{"compound": "SiH2(NHtBu)2 adsorbed on Si(100)-(2×1), with one OH and one H on each dimer, and every OH on the same side of the row", "system": "0.42 intact molecules per nm²", "method": "r2SCAN+rVV10", "E_def,surf [eV]": 0.23, "E(adsorbate in adsorbed geometry) − E(relaxed free adsorbate) [eV]": 0.15, "interaction energy (E_int) of the distorted fragments, adsorbate and surface [eV]": -1.36, "nonlocal dispersion contribution to the adsorption energy [eV]": -0.45}
{"compound": "NH2/NH3-terminated AlN(0001) (3:1, one adsorbate on each top Al atom)", "system": "surface N atom (bonded to H and Al, and to C of the adsorbate; accepting 2 H bonds from N, donating an H bond to N; level with the adsorbate-free surface's top heavy atom; one of 2 alike) beside reacted hexafluorobutadiene (split into C4HF5 (with H from the slab, on N) and F (with no bond to the surface)), θ = 1.00 nm⁻²", "method": "PBEsol ΔSCF on r2SCAN+rVV10 geometries", "remark": "its lab check passed, but had no case like this; the slab has an unscreened polarization field; the slab's own field lowers the top's lines by roughly 0.55 eV against the substrate's; other products may be lower", "binding energy E_b of the nitrogen 1s level with respect to the vacuum level of the surface without adsorbates (calibrated to one measured line) [eV]": 401.90, "N 1s core-level shift with respect to the substrate line [eV]": 1.05}
{"compound": "gaseous Si(CH3)3(OC(CF3)(CHC(CF3)(O)))", "method": "PBE0-D3(BJ)", "r_min(C–H) [angstrom]": 1.080, "length of the longest C-H bond [angstrom]": 1.09, "r_min(Si–C) [angstrom]": 1.850, "length of the longest Si-C bond [angstrom]": 1.86, "d(Si-O) [angstrom]": 1.71, "r_min(C–O) [angstrom]": 1.210}
{"compound": "a single Cl adatom on Al(111)", "method": "RPBE", "remark": "the same calculation in r2SCAN+rVV10 missed its lab check on barriers", "hopping barrier along the easiest diffusion direction [eV]": 0.212}
{"compound": "Pt2Sn3", "space_group": "P63/mmc", "system": "r2SCAN structure", "method": "r2SCAN+SOC + Boltzmann transport with a constant relaxation time", "remark": "the same calculation in r2SCAN missed its lab check on Hall coefficients for a constant mean free path; so anisotropic that a polycrystal's value can lie far from the mean", "initial slope dρ_H/dB of the ordinary Hall resistivity for B ∥ a at 295 K (negative if electron-like) [×10⁻¹⁰ m³/C]": 2.64, "ordinary Hall coefficient R_0 in the low-field limit (T = 295 K, H ∥ c, negative for electrons) [×10⁻¹⁰ m³/C]": 0.924, "direction-averaged ordinary low-field Hall coefficient R_H at 295 K (negative for electrons) [×10⁻¹⁰ m³/C]": 2.07}
{"compound": "the gas-phase dissociation ZnMe(dmp)⁺ → Zn(dmp) + CH3⁺", "system": "dmp: 3-dimethylaminopropyl", "method": "ωB97M-V//ωB97X-D3(BJ)", "remark": "not checked against measurements", "dissociation energy at 0 K [eV]": 5.73}
{"compound": "oxidation of the SiGe model compound Ge(SiH3)2(OH)–H at the Ge–H bond with HO2⁻ in aqueous solution", "system": "microsolvated by 3 additional H2O, c(etchant) = 1 mol/L, oxidation in multiple steps", "method": "LC-ωPBE-D3(BJ)/SMD//B3LYP-D4", "remark": "this method missed its lab check; the change with temperature is unreliable; ωB97M-V's barriers for Ge and SiGe are far above those from measured etch rates", "log10 of the reaction rate per bond in 1/s from the Eyring equation at 80 °C with 1 M etchant": -9.6}
{"compound": "reaction TaCp(CO)3* → Ta(CO)3* + (Cp)* on Si-terminated TaSi2(10-12)", "method": "r2SCAN+rVV10//rev-vdW-DF2", "remark": "the same calculation in rev-vdW-DF2 missed its lab check; the surface itself rearranges; the barrier may be far too high, as the path may not begin at the reactant's lowest pose; no saddle was found on the path", "energy barrier of the proposed pathway from the adsorbed reactant [eV]": 1.78}
{"compound": "NbCl2 surface species on a NbSi2(10-12) slab with silicon termination", "method": "rev-vdW-DF2", "remark": "this method missed its lab check; the surface itself rearranges", "ΔE_f (vs. Nb(s), HCl(g), H2(g)) [eV]": -3.26}
{"compound": "gaseous InMe(Me-amd)", "system": "name: (N,N'-dimethylacetamidinato)(methyl)indium", "method": "ωB97M-V//ωB97X-D3(BJ)", "In 5p weight in the excess-electron MO of the relaxed anion [%]": 34, "In 5s weight in the excess-electron MO of the relaxed anion [%]": 34, "C 2p weight in the excess-electron MO of the relaxed anion [%]": 19, "r.m.s. radius of the attached electron's orbital in the geometry-optimised anion [angstrom]": 2.2}
{"compound": "the gas-phase reaction GaCpCl2 → GaCpCl + Cl", "method": "ωB97M-V//PBE0-D3(BJ)", "remark": "not checked against measurements", "enthalpy of bond dissociation at 298 K [kJ mol⁻¹]": 401.3, "Gibbs free energy of reaction at 298 K and 1 bar [kJ mol⁻¹]": 358, "Gibbs free energy of reaction at 500 K and 1 bar [kJ mol⁻¹]": 328, "Gibbs free energy of reaction at 700 K and 1 bar [kJ mol⁻¹]": 299}
{"compound": "Cu(CH3C(O)CHC(CH2)O) adsorbed on Al-terminated θ-CuAl2(001)", "method": "optB88-vdW//rev-vdW-DF2", "remark": "the same calculation in rev-vdW-DF2 missed its lab check", "formation energy (reference phases: Cu(s), CH4(g), H2O(g), H2(g)) [eV]": 3.46}
{"compound": "isolated system of one neutral vanadium atom and one neutral cobalt atom", "system": "b = 0 trajectory on the lowest electronic state found, as a function of relative translational energy", "method": "scalar-relativistic r2SCAN", "remark": "not checked against measurements", "turning-point distance for a collision energy of 300 eV [angstrom]": 0.693, "turning-point distance for a collision energy of 1000 eV [angstrom]": 0.510, "turning-point distance for a collision energy of 3000 eV [angstrom]": 0.3496}
{"compound": "hydroxylated α-cristobalite SiO2(101) (single silanols, 4.9 OH/nm²)", "system": "adsorbed product of the step O-AlMe(OiPr)* + O3 → O-Al(OiPr)(OOOMe)* (earlier: AlMe2(OiPr) monomer binds at O-H and loses Me as CH4), θ = 0.61 nm⁻²", "method": "r2SCAN on r2SCAN+rVV10 geometries", "remark": "the product may have lower forms", "vacuum level (VL) shift due to the adsorbate, referenced to the adsorbate-free surface [eV]": -0.39}
{"compound": "aqueous ([PtCl3(OH)2(H2O)]⁻ + 2 H⁺)/([PtCl3(H2O)]⁻ + 2 H2O) half-cell (n = 2)", "method": "ωB97M-V/SMD//B3LYP-D4 with 12 explicit outer waters plus a DLPNO-CCSD(T) correction found without them", "remark": "the method's mean absolute error on like measurements is 0.09 V; a species may have a lower form", "E° vs SHE [V]": 1.15}
{"compound": "pristine (0001) facet of Co", "system": "ordered monolayer of the thiol C8H18S (R-SH → RS* + ½ H2, R = octyl), molecular coverage 3.81 nm⁻², 1 per periodic cell", "method": "optB88-vdW on rev-vdW-DF2 geometries", "remark": "not checked against measurements; uncertain by about 0.2 μB", "ΔM_spin of the FM slab upon adsorption [μB per molecule]": -0.6}